Calculated properties

* gas-phase bond cleavage in HfCl$_3$(NH$_2$)⁻ yielding HfCl$_2$(NH$_2$) + Cl⁻: ωB97M-V//ωB97X-D3(BJ) (remark: not checked against measurements) dissociation energy D_0 2.38 eV
* the gas-phase dissociation Zr(SH)⁺ → Zr⁺ + SH: ωB97M-V//ωB97X-D3(BJ) (remark: not checked against measurements; an atom's spin-orbit lowering may be too small) dissociation energy D_0 3.67 eV
* the gas-phase dissociation MnCp(NH2)⁻ → MnCp⁻ + NH2: ωB97M-V//ωB97X-D3(BJ) (remark: not checked against measurements) dissociation energy D_0 2.88 eV
* gas-phase bond cleavage in LuH$_3$⁻ yielding LuH$_2$ + H⁻: ωB97M-V//ωB97X-D3(BJ) (remark: not checked against measurements) dissociation energy D_0 3.06 eV
* the gas-phase dissociation Hmmp⁺ → CH3OCH2C(CH3)2 + OH⁺, parent molecule: 1-methoxy-2-methyl-2-propanol: ωB97M-V//ωB97X-D3(BJ) (remark: not checked against measurements) dissociation energy D_0 8.38 eV
* Co(CO)$_2$(NO)⁺ + NH$_3$ dissociation channel of isolated Co(CO)$_2$(NO)(NH$_3$)⁺: ωB97M-V//ωB97X-D3(BJ) (remark: not checked against measurements; spin-contaminated) dissociation energy D_0 1.57 eV
* Br atom loss from gas-phase CdBr$_2$⁻ to give CdBr⁻: ωB97M-V//ωB97X-D3(BJ) (remark: not checked against measurements) dissociation energy D_0 2.62 eV
* the gas-phase dissociation Ta(O)H(OiPr)2⁻ → Ta(O)H(OiPr) + OiPr⁻: ωB97M-V//ωB97X-D3(BJ) (remark: not checked against measurements; the ion is at best metastable; a dipole-bound anion wouldn't show in this basis) dissociation energy D_0 3.68 eV
* gas-phase dissociation GeMe3(OPh)⁺ → GeMe3⁺ + OPh: ωB97M-V//ωB97X-D3(BJ) (remark: not checked against measurements) dissociation energy D_0 2.10 eV
* Rh(CO)$_3$⁺ + SiH$_3$ dissociation channel of isolated Rh(SiH$_3$)(CO)$_3$⁺: ωB97M-V//ωB97X-D3(BJ) (remark: not checked against measurements) dissociation energy D_0 2.11 eV
* HfF$_3$⁺ + NH$_2$ dissociation channel of isolated HfF$_3$(NH$_2$)⁺: ωB97M-V//ωB97X-D3(BJ) (remark: not checked against measurements) dissociation energy D_0 2.69 eV
* unimolecular decomposition of the free RuF₃(NH₂) cation to F + RuF₂(NH₂)⁺: ωB97M-V//ωB97X-D3(BJ) (remark: not checked against measurements) dissociation energy D_0 2.64 eV
* gas-phase dissociation AlH2(SiMe3)⁺ → AlH2 + SiMe3⁺: ωB97M-V//ωB97X-D3(BJ) (remark: not checked against measurements) dissociation energy D_0 1.09 eV
* gas-phase dissociation (SiMe2OMe)2O⁻ (in loosely held pieces) → (CH3)2SiOSi(CH3)2OCH3 + OCH3⁻, parent molecule: 1,3-dimethoxytetramethyldisiloxane: ωB97M-V//ωB97X-D3(BJ) (remark: not checked against measurements; the ion is at best metastable) dissociation energy D_0 3.38 eV
* the gas-phase dissociation POF⁻ → PO⁻ + F: ωB97M-V//ωB97X-D3(BJ) (remark: not checked against measurements) dissociation energy D_0 5.31 eV
* formation of the F⁺ fragment ion from gaseous SeOF$_4$⁺ by neutral loss of SeOF$_3$: ωB97M-V//ωB97X-D3(BJ) (remark: not checked against measurements) dissociation energy D_0 8.27 eV
* gas-phase dissociation Sb(iPr)Cl2⁺ → SbCl2⁺ + iPr: ωB97M-V//ωB97X-D3(BJ) (remark: not checked against measurements) dissociation energy D_0 1.88 eV
* gas-phase dissociation Ti(NMe2)⁻ → Ti + NMe2⁻: ωB97M-V//ωB97X-D3(BJ) (remark: not checked against measurements; a ground state's spin is unsure) dissociation energy D_0 2.99 eV
* gas-phase dissociation Ni(OH)(acac)⁻ → Ni(acac)⁻ + OH, acac: acetylacetonato: ωB97M-V//ωB97X-D3(BJ) (remark: not checked against measurements) dissociation energy D_0 4.45 eV
* W(CO)$_4$(NH$_3$)⁻(g) → W(CO)$_3$(NH$_3$)⁻(g) + CO(g): ωB97M-V//ωB97X-D3(BJ) (remark: not checked against measurements) dissociation energy D_0 2.02 eV
* F atom loss from gas-phase ZrFCl$_3$⁻ to give ZrCl$_3$⁻: ωB97M-V//ωB97X-D3(BJ) (remark: not checked against measurements; a ground state's spin is unsure) dissociation energy D_0 6.51 eV
* the gas-phase dissociation Ir(CO)(NO)⁻ → Ir(NO)⁻ + CO: ωB97M-V//ωB97X-D3(BJ) (remark: not checked against measurements; the double hybrid and the other functionals disagree; spin-contaminated) dissociation energy D_0 2.50 eV
* gas-phase dissociation Rh(acac)(C2H4)⁺ → Rh(acac)⁺ + C2H4, acac: acetylacetonato: ωB97M-V//ωB97X-D3(BJ) (remark: not checked against measurements) dissociation energy D_0 1.71 eV
* Sb(OH)$_3$⁻(g) → Sb(OH)$_2$⁻(g) + OH(g): ωB97M-V//ωB97X-D3(BJ) (remark: not checked against measurements) dissociation energy D_0 2.94 eV